First-principles data

Q: What does DFT-r2SCAN give for In12Ag7Ba2 (P-6)?
A: The mean Bader charge on barium atoms is 1.26 e, the mean Bader charge on silver atoms is -0.56 e and the mean Bader charge on indium atoms is 0.12 e.

Q: What does DFT-r2SCAN give for SnAg6Ca12 (Im-3)?
A: The mean Bader charge on calcium atoms is 1.22 e, the mean Bader charge on silver atoms is -1.92 e and the mean Bader charge on tin atoms is -2.98 e.

Task: estimate the DFT-r2SCAN result for CoCe2Ge (P21/m).
Answer: mean Bader charge on cerium atoms 0.99 e, mean Bader charge on cobalt atoms -0.76 e and mean Bader charge on germanium atoms -1.21 e

Task: estimate the r2SCAN+rVV10 result for Sn2KBr5 (I4/mcm).
Answer: mean Bader charge on potassium atoms 0.86 e, mean Bader charge on tin atoms 1.18 e and mean Bader charge on bromine atoms -0.65 e

Q: What does DFT-r2SCAN give for MoFeCo6 (P4/mmm)?
A: The mean Bader charge on molybdenum atoms is 0.63 e, the mean Bader charge on iron atoms is 0.39 e and the mean Bader charge on cobalt atoms is -0.17 e.

Q: What does DFT-r2SCAN give for Sn2AgBa8 (C2/m)?
A: The mean Bader charge on barium atoms is 0.81 e, the mean Bader charge on silver atoms is -2.02 e and the mean Bader charge on tin atoms is -2.24 e.

Q: What does DFT-r2SCAN give for Ni2BaGe2 (C2/m)?
A: The mean Bader charge on barium atoms is 1.29 e, the mean Bader charge on nickel atoms is -0.30 e and the mean Bader charge on germanium atoms is -0.35 e.

Q: What does DFT-r2SCAN give for DyNi2Ge2 (I4/mmm)?
A: The mean Bader charge on dysprosium atoms is 1.65 e, the mean Bader charge on nickel atoms is -0.35 e and the mean Bader charge on germanium atoms is -0.47 e.

Task: estimate the DFT-r2SCAN result for Zn24Sc5 (I-43m).
Answer: mean Bader charge on scandium atoms 1.48 e and mean Bader charge on zinc atoms -0.31 e

Q: What does DFT-r2SCAN give for Ga5PtLa2 (Cmcm)?
A: The mean Bader charge on lanthanum atoms is 1.55 e, the mean Bader charge on platinum atoms is -1.49 e and the mean Bader charge on gallium atoms is -0.32 e.

Q: What does r2SCAN+rVV10 give for BiYTe3 (P21/m)?
A: The mean Bader charge on yttrium atoms is 1.85 e, the mean Bader charge on bismuth atoms is 0.82 e and the mean Bader charge on tellurium atoms is -0.89 e.

Q: What does r2SCAN+rVV10 give for C13H17NO4S (P21)?
A: The mean Bader charge on carbon atoms is 0.12 e, the mean Bader charge on hydrogen atoms is 0.08 e, the mean Bader charge on oxygen atoms is -1.30 e, the mean Bader charge on nitrogen atoms is -1.44 e and the mean Bader charge on sulfur atoms is 3.84 e.